Within PBEsol, monoclinic LiGaSeS in No. 13 (superlattice with a 2 + 2 repeat) is found to have an atomic volume of 17.6 Å³ per atom.
W6ReMo in Pmmm (2 + 2 superlattice) was studied in PBE, where its atomic volume equals 16.2 Å³ per atom.
trigonal ordered SbTa0.5Nb0.5C2 in No. 156 (superlattice with a 1 + 1 repeat) was studied in r2SCAN+D3(BJ), where its heat of formation equals 0.60 eV atom⁻¹.
trigonal ordered Cd0.5Zn0.5Te in No. 156 was studied in PBE (remark: doubtful: it includes the strain energy of another functional's geometry), where its heat of formation equals -0.43 eV atom⁻¹.
tetragonal ordered Sn0.75Si0.125Ge0.125 in No. 115 (superlattice with a 1 + 1 repeat) was studied in PBE, where its calculated E_gap equals 0.00 eV.
Within PBE, IrPtCo2Si4 in Pm (2 + 2 superlattice) is found to have a ρ of 9.659 g/cc, an average nearest-neighbor distance of 2.310 Å, a unit cell dimension a of 6.063 Å, a unit-cell parameter b of 3.260 Å, a lattice constant c of 10.74 Å and an interaxial angle β in the conventional cell of 90.04 degrees.
A 2D form of HfSe2 (bilayer, 180° twist, Se on top of Se) was studied in PBE+D3(BJ), where its unit cell dimension a equals 3.632 Å, its average nearest-neighbor distance equals 2.691 Å, its distance between the outermost atomic planes equals 10.35 Å and its centre-to-centre interlayer spacing equals 6.975 Å.
tetragonal MnPdNi2 in No. 119 was studied in PBEsol (remark: not the ground state), where its heat of formation equals -0.03 eV atom⁻¹.